Computed values

* trigonal Si$_{4}$GeC$_{3}$ (No. 156): SevenNet-l3i5 (machine-learned potential) (remark: doubtful: it relaxed to a cell whose proportions differ from the given one's by over 8%) SiC–SiGe mixing energy (P63mc endmembers as reference) 179.4 meV atom⁻¹
* C54 TiSi2 (Fddd), Mo substituting for Ti, 1 in 12: PET-OMat-S (machine-learned potential) substitution energy E$_{sub}$ 0.08 eV
* rock salt tin(II) telluride(001) slab (No. 225), 12.8 Å thick layer: PBE average nearest-neighbor distance 2.986 Å, slab thickness between the outermost nuclei 9.714 Å, min. internuclear distance 2.972 Å
* Ag2Bi2TeSCl4 (Amm2): revPBE+D3(BJ) hole effective mass (harmonic mean over directions) 1.021 m_e
* tetragonal ordered Hf$_{0.5}$Zr$_{0.5}$C (No. 123), N replacing C (NC) (next to 2 Hf and 4 Zr), sublattice concentration 1/16: r2SCAN a-axis length 3.300 Å, lattice constant c 4.666 Å, average distance from the dopant site to its 6 nearest neighbors 2.337 Å, atomic volume change ΔΩ/Ω$_{0}$ -0.456 %
* β-cristobalite SiO2 (I-42d), N substituting for O, 1 in 16: PBEsol+D3(BJ) net μ$_{spin}$ per cell 1 Bohr magnetons, maximum local spin moment 0.285 Bohr magnetons
* cubic tin lead selenide (Sn$_{3}$PbSe$_{4}$) (No. 221): PBE formation energy -0.46 eV/atom
* rhombohedral InAlAsBi(11-20) slab (No. 160), 15.6 Å thick layer: RPBE (remark: doubtful: it includes the strain energy of another functional's geometry) surface energy σ 0.34 J/m2